hexagonal CsScS2 (space group #194), -4.5% [1-100] uniaxial strain | r2SCAN | V/N: 25.3 Å3/atom
tetragonal Cs2MgSnTe4 (space group #121) | LDA | V/N: 36.6 Å3/atom
tetragonal BaAuIn2Ge (space group #107) | r2SCAN | V/N: 26.0 Å3/atom
trigonal Zr3PtS4Se4 (space group #156) | HSE06+D3(BJ) | V/N: 21.7 Å3/atom
tetragonal ordered MgSe0.5Te0.5 (space group #122), ε_biax = +0.75% in the (100) plane | PBEsol | V/N: 29.7 Å3/atom
tetragonal Sr2Cr3As2O2 (space group #119) | HSE06 | V/N: 17.3 Å3/atom
tetragonal ordered Mg0.5Zn0.5O (space group #115), at a pressure of 1.5 GPa | r2SCAN | V/N: 11.7 Å3/atom
SnLa2TiO6 (space group P21/c) | PBEsol | V/N: 14.1 Å3/atom
Mg2Cd3S5 (space group Imm2), +1% biaxial strain in the (100) plane | LDA | V/N: 23.6 Å3/atom
trigonal Nb2Si3C5 (space group #156) | r2SCAN | V/N: 11.9 Å3/atom
trigonal ZrSnS3Te (space group #156) | LDA | V/N: 23.2 Å3/atom
orthorhombic Ga3Al3P4Sb2 (space group #25) | PET-MAD-S 1.6 (machine-learned potential) | V/N: 23.0 Å3/atom
monoclinic HfCdGa2 (space group #12) | PBEsol | V/N: 17.6 Å3/atom
Cs3PS3 (space group R3m), +0.75% uniaxial strain along [1-100] | HSE06 | V/N: 35.6 Å3/atom
monoclinic ordered MnCd0.5Hg0.5S1.5Se0.5 (space group #6) | r2SCAN (remark: not the ground state) | V/N: 24.6 Å3/atom
Hf2NbCN2 (space group I4/mmm) | PBEsol | V/N: 11.3 Å3/atom
V3Cr4W5 (space group Imm2) | r2SCAN | V/N: 13.8 Å3/atom
rhombohedral Mg3Pb4S7 (space group #166) | r2SCAN | V/N: 22.7 Å3/atom
chalcopyrite ZnSiP2 (space group I-42d) | PBEsol | V/N: 18.7 Å3/atom
trigonal In2AlN2As (space group #156) | PET-OMat-S (machine-learned potential) | V/N: 18.0 Å3/atom
triclinic NiO2F2 (space group #2), +2.4% [010] uniaxial strain | vdW-DF | V/N: 12.2 Å3/atom
trigonal FrAg3S2 (space group #164) | PET-MAD-S 1.6 (machine-learned potential) (remark: doubtful: it relaxed to a cell whose proportions differ from the given one's by over 8%) | V/N: 32.1 Å3/atom
tetragonal Ta3B2 (space group #127) | AM05 | V/N: 12.4 Å3/atom
tetragonal LaNiO2 (space group #123) | HSEsol (remark: doubtful) | V/N: 12.8 Å3/atom
cubic ZrIr7 (space group #225) | r2SCAN+SOC | V/N: 14.8 Å3/atom
monoclinic VNi5 (space group #12), +0.5% [001] uniaxial strain | r2SCAN+rVV10 | V/N: 10.6 Å3/atom
cubic Zr4N (space group #221) | WC | V/N: 18.4 Å3/atom
monoclinic Zn2F3I (space group #8) | HSE06+D3 | V/N: 23.8 Å3/atom
rhombohedral ordered MgHf0.5Ti0.5O3 (space group #146), +1.5% [0001] uniaxial strain | PBEsol | V/N: 10.8 Å3/atom
RbLi2YCl6 (space group R-3), at 4 GPa | r2SCAN | V/N: 24.8 Å3/atom
orthorhombic ordered YSBr0.5I0.5 (space group #25) | HSE06+D3(BJ) | V/N: 29.9 Å3/atom
monoclinic HfTa2Pt2S10 (space group #12), ε_biax = -0.75% in the (100) plane | rVV10 | V/N: 20.5 Å3/atom